Calculated properties

## FeSi-type OsSi (space group P213)
PBE results
computed band gap: 0.51 eV
experiment: band gap = 0.34 eV (direct)